## AlN (aluminum nitride) in #187, at 3 GPa
vdW-DF-C09 results
enthalpy difference with respect to wurtzite: 731.1 meV per atom

## CdS (cadmium sulfide) in #194, at 3 GPa
PW91 results
remark: doubtful: it includes the strain energy of another functional's geometry
enthalpy difference with respect to wurtzite: 54.36 meV per atom

## rocksalt MgTe, at 3 GPa
PBE+D3 results
enthalpy difference with respect to wurtzite: -117.5 meV per atom

## AlSb in F-43m, at 0.5 GPa
r²SCAN+SOC results
remark: doubtful: it includes the strain energy of another functional's geometry
enthalpy difference with respect to wurtzite: -8.26 meV per atom

## GaSb in Pa-3, at 2 GPa
PBE+D3 results
remark: doubtful: it includes the strain energy of another functional's geometry
enthalpy difference with respect to wurtzite: 43.83 meV per atom